Computed values

- InCu5Ba12 in Immm, No. 71: r2SCAN atomic volume 41 Å³/atom
- Ba4FeIr2O10 in Cmc21: r2SCAN+U Ba 5p orbital occupancy per atom 5.9, centre of gravity of the occupied Ba 5p states with respect to the Fermi energy -11.86 eV, Fe 3d orbital occupancy per atom 5.7, centre of gravity of the occupied Fe 3d states with respect to the Fermi energy -5.82 eV, Ir 5d orbital occupancy per atom 6.5, centre of gravity of the occupied Ir 5d states with respect to the Fermi energy -4.22 eV
- NiMg31O32 in Pm-3m, No. 221: r2SCAN+U saturation magnetisation μ_0M_s 0.039 T
- CaSnO3 in R-3c: r2SCAN distance to the convex hull 35 meV/atom, atomization energy per atom 5.24 eV atom⁻¹, calculated density 5.48 g cm⁻³, ΔHf (incl. SOC) -2.460 eV atom⁻¹ [measured: CaSnO3 (perovskite type, Pnma): density 5.572 g/cm³ (X-ray cell volume)]
- NpLi2O4 in Pnma, No. 62: r2SCAN theoretical Eg^dir 1.64 eV, theoretical energy gap including spin-orbit interaction 1.36 eV
- K5Zr2F13 in C2/m: r2SCAN average Bader volume of K 19.1 Å^3, average Bader volume of Zr 9.8 Å^3, average Bader volume of F 16.1 Å^3
- TiPbO3 in C2/m, No. 12: HSE06 theoretical Eg^dir 3.69 eV, theoretical energy gap including spin-orbit interaction 3.29 eV, theoretical minimum direct band gap with spin-orbit coupling 3.55 eV
- CuCoF4 in Cmmm: r2SCAN+U shifted to the HSE06 gap long-wavelength index of refraction 1.56, high-frequency relative permittivity 2.43, optical constant n at 589 nm 1.58, birefringence in the long-wavelength limit 0.034, birefringence at a wavelength of 589 nm 0.036, νd 43